Simulation summary

[r2SCAN meta-GGA] Al2 As5 Ga2 In1 (#8), (010) plane strained biaxially by -1.2% (remark: without LO-TO splitting): highest-frequency Γ mode without LO–TO splitting = 369 cm⁻¹